Computed values

With HSE, we obtain for a Mo(i) center in 3R-molybdenum ditelluride (remark: further charges may be stable) a (+2/+1) level relative to the valence band maximum of 0.46 eV and a (+2/+1) level's depth below the conduction band minimum of 0.78 eV.